Calculated properties

Within revTPSS, ZrSi₃C₄ [Amm2] (in the TiSi₃C₄ lattice) is found to have a calculated band gap E_g of 0.63 eV.

In the lab, CdS (F-43m) shows a band gap of 2.53 eV (zincblende). zinc-blende CdS [F-43m] was studied in DFT-HSE06, where its calculated band gap E_g equals 2.10 eV.

Within HISS+SOC, Bi₂Hf₆As [P6̄2m] (in the Hf₆Sb₂As lattice) is found to have a calculated band gap E_g of 0.00 eV.

Within SCAN, SnY₂ [P4/nmm] is found to have a calculated band gap E_g of 0.00 eV.

Within DFT-HSE06, Sr₂CPNIBr [Pm] (in the Ba₂CPNIBr lattice) is found to have a calculated band gap E_g of 3.58 eV.

NaSrSnNbO6 [F-43m] was studied in DFT-HSE06, where its calculated band gap E_g equals 5.12 eV.

Within DFT-PBEsol, PbAgSeF [P4/nmm] (+1% (001) biaxial strain) is found to have a calculated band gap E_g of 1.14 eV.

PAt3 [R-3] (+1.5% biaxial strain in the (0001) plane) was studied in HSE06+D3(BJ), where its calculated band gap E_g equals 2.16 eV.

Within r2SCAN+rVV10, Ge₃Si₂C₃ [P6̄m2] is found to have a calculated band gap E_g of 0.27 eV.

Al₆N₃P₂As [Pmm2] (at p = 16 GPa) was studied in DFT-HSE06, where its calculated band gap E_g equals 0.00 eV.

In experiments on unstrained Cu2ZnSiS4 (orthorhombic, wurtzite-derived, Pmn21), the band gap is 3.04 eV. Within revTPSS, stannite CZSiS (+1.6% equibiaxial strain in (110), other strain components zero) is found to have a calculated band gap E_g of 1.22 eV.

C₁₀H₆Te₂ [P1̄] was studied in DD-r2SCANH, where its calculated band gap E_g equals 3.44 eV.

TiZrSr₂O₆ [P4/mmm] (in the Ca₂ZrTiO₆ lattice) was studied in GW (G0W0@r2SCAN), where its calculated band gap E_g equals 3.73 eV.

Within r2SCAN+rVV10, Sn₂FeNb₆ [P6̄2m] is found to have a calculated band gap E_g of 0.00 eV.

Within rVV10, MoCrS₄Cl [P4/nmm] is found to have a calculated band gap E_g of 0.00 eV.

Within DFT-HSE06, Pb2NaCuS2F2 [P-4m2] is found to have a calculated band gap E_g of 2.16 eV.